First-principles data

| formula | symmetry | system | theory | work function [eV] |
|---|---|---|---|---|
| Ta$_{2}$Pt$_{3}$S$_{2}$Se$_{8}$ | C2/m, no. 12 | freestanding sheet, 2L | N12 | 4.9 |
| FeCo$_{2}$Pt | I-4m2, no. 119 | (100) facet, slab thickness = 5.4 Å | BEEF-vdW | 4.9 |